First-principles data

ordered Al0.5Ga0.5H3 in Imma, Hg-on-Al substitution, 1 in 4
functional: DFT-PBE
cell length a: 6.673 angstrom
lattice parameter b: 6.648 angstrom
lattice constant c: 9.453 angstrom
⟨d_NN⟩ (dopant site, 6-fold coordination): 1.893 angstrom
per-atom volume change ΔV/V_0: 5.921 %

PdTe2, (10-10) surface slab, about 11 Å thick, with S for the outermost Te
functional: DFT-r2SCAN
vacuum work function: 5.4 eV

Mg2AgZn (110) surface in Fm-3m, 11.7 Å film
functional: DFT-r2SCAN
vacuum work function: 4.1 eV

ordered Ga0.5Al0.5As in Cm, Si-on-As substitution (site 2 of 6), 8.33% Si
functional: WC
computed largest spacing between adjacent energy levels near the Fermi level: 0.809 eV
computed E_LUMO − E_HOMO: 0.000 eV

FePt2Hg in P4/mmm, (110) surface, 6.1 Å film
functional: DFT-r2SCAN
remark: doubtful: it includes the strain energy of another functional's geometry
surface formation energy: 1.5 J/m^2

InBr3 in C2/m, sheet, 1 layer
functional: PET-OMat-S+D3(BJ) (machine-learned potential)
cleavage energy: 0.2 J/m^2

B2 CoFe in Pm-3m
functional: DFT (LDA)
magnetization M: 2.2 μB per atom
experiment: saturation moment per atom = 2.5 μB (0 K)

ordered Ga0.5Al0.5N in C222, neutral N interstitial, under -1.5% of biaxial strain in the (110) plane ({100} on the underlying cubic axes), 32-atom cell
functional: DFT-PBE
total magnetization of the cell: 1 Bohr magnetons
largest local magnetic moment (spin contribution): 0.158 Bohr magnetons

MoFeGa in I4mm, (100) surface, 4.3 Å film
functional: DFT-PBEsol
remark: doubtful
near-Fermi-level density of states (DOS, window half-width ≈ 0.2 eV): 1.363 states/eV per atom

ordered MoS1.5Te0.5 in Cm
functional: DFT (LDA)
remark: doubtful: it includes the strain energy of another functional's geometry
ΔH_f: -0.9 eV atom⁻¹

MoRu3 (0001) surface in P63/mmc, 10.7 Å film
functional: DFT-PBEsol
vacuum work function: 4.8 eV

MnFe2Ni3 (110) surface in Pmmm, 6.1 Å film
functional: DFT-PBEsol
vacuum work function: 4.9 eV